First-principles data

Within DFT (PBE), rhombohedral EuCuO₂ in R3̄m is found to have a DOS within ~0.2 eV of E_F of 1.084 states/eV per atom, a mean Fermi velocity ⟨v_F⟩ of 0.985 10⁵ m/s, a near-E_F spin polarization of 100 % and a maximum local spin moment of 6.114 μB.
orthorhombic IrNi₂Cu in Pmmm was studied in WC, where its DOS within ~0.2 eV of E_F equals 1.463 states/eV per atom, its mean Fermi velocity ⟨v_F⟩ equals 1.989 10⁵ m/s, its near-E_F spin polarization equals -5.18 % and its maximum local spin moment equals 0.174 μB.
a (110)-oriented tetragonal TiTaC₂ surface in P4/mmm (film thickness 6.6 Å) was studied in DFT (r2SCAN), where its DOS within ~0.2 eV of E_F equals 0.265 states/eV per atom.
Within WC, the (010) face of lautite (CuAsS) (film thickness 3.8 Å) is found to have a DOS within ~0.2 eV of E_F of 0.161 states/eV per atom.
Within DFT (PBEsol), the (001) face of krutaite (copper diselenide) (film thickness 6.1 Å) is found to have a DOS within ~0.2 eV of E_F of 0.851 states/eV per atom.
a (010)-oriented orthorhombic FeNiB₂ surface in Amm2 (film thickness 4.3 Å) was studied in DFT (PBEsol), where its DOS within ~0.2 eV of E_F equals 0.760 states/eV per atom, its near-E_F spin polarization equals -26.35 % and its maximum local spin moment equals 1.891 μB.
Within DFT (PBEsol), a (001)-oriented orthorhombic Ta₂NbSi₆ surface in C222 (film thickness 13.1 Å) is found to have a DOS within ~0.2 eV of E_F of 0.652 states/eV per atom.
The (100) surface of HfPtGe2 in Pmn21 (5.8 Å film) was studied in rev-vdW-DF2 (remark: doubtful), where its DOS within ~0.2 eV of E_F equals 0.299 states/eV per atom.
Within DFT (PBE), a (112̄0)-oriented rhombohedral GeSiCSn surface in R3m (film thickness 5.7 Å) is found to have a DOS within ~0.2 eV of E_F of 0.489 states/eV per atom.
Within DFT (r2SCAN), a (110)-oriented rock-salt yttrium bismuthide surface (film thickness 8.8 Å) is found to have a DOS within ~0.2 eV of E_F of 0.143 states/eV per atom.
The (100) surface of LaPd2As2 in I4/mmm (8.7 Å film) was studied in optB86b-vdW, where its DOS within ~0.2 eV of E_F equals 0.546 states/eV per atom.
a (101̄0)-oriented rhombohedral Ti₂CN surface in R3̄m (film thickness 4.4 Å) was studied in DFT (PBEsol), where its DOS within ~0.2 eV of E_F equals 0.756 states/eV per atom.
tetragonal CoNi₂Si₆ in I4/mmm was studied in DFT (PBEsol), where its DOS within ~0.2 eV of E_F equals 0.165 states/eV per atom.
Within DFT (PBE), a (112̄0)-oriented rhombohedral RhCo surface in R3̄m (film thickness 6.6 Å) is found to have a DOS within ~0.2 eV of E_F of 1.325 states/eV per atom, a near-E_F spin polarization of -42.60 % and a maximum local spin moment of 2.081 μB.
Within DFT (r2SCAN), Hf2CSi in Imm2 is found to have a DOS within ~0.2 eV of E_F of 0.683 states/eV per atom and a mean Fermi velocity ⟨v_F⟩ of 3.428 10⁵ m/s.
Within r2SCAN+rVV10, monoclinic TaSnS₃Se in Pm is found to have a DOS within ~0.2 eV of E_F of 0.389 states/eV per atom.
Within rSCAN, the (11-20) surface of TiNbC2 in R-3m (6.2 Å film) is found to have a DOS within ~0.2 eV of E_F of 0.517 states/eV per atom.
orthorhombic TaMoCo₂ in Pmmm was studied in DFT (PBE), where its DOS within ~0.2 eV of E_F equals 0.901 states/eV per atom and its mean Fermi velocity ⟨v_F⟩ equals 4.113 10⁵ m/s.
Within DFT (PBEsol), a (100)-oriented orthorhombic TiNbO₄ surface in Cmmm (film thickness 6.6 Å) is found to have a DOS within ~0.2 eV of E_F of 0.459 states/eV per atom.
a (100)-oriented delta-dinickel silicide surface (film thickness 7.4 Å) was studied in DFT (PBEsol), where its DOS within ~0.2 eV of E_F equals 0.638 states/eV per atom.
a (112̄0)-oriented rhombohedral InAuSb₂ surface in R3m (film thickness 9.0 Å) was studied in DFT (PBE), where its DOS within ~0.2 eV of E_F equals 0.579 states/eV per atom.
a (001)-oriented monoclinic Ni₃Al₄ surface in C2/m (film thickness 9.1 Å) was studied in WC, where its DOS within ~0.2 eV of E_F equals 0.568 states/eV per atom.
Within DFT (PBEsol), a (110)-oriented cubic Li₂MgTl surface in Fm3̄m (film thickness 7.1 Å) is found to have a DOS within ~0.2 eV of E_F of 0.371 states/eV per atom.
Within DFT (PBEsol), a (010)-oriented monoclinic In₃AuSn surface in Cm (film thickness 7.0 Å) is found to have a DOS within ~0.2 eV of E_F of 0.410 states/eV per atom.